{"formula": "isopropyl alcohol (IPA) on a clean Ni(111) surface", "case": "coverage 1.20 per nm², intact", "xc": "rev-vdW-DF2", "min. d(O–Ni), adsorbate O to surface Ni [Å]": 2.10}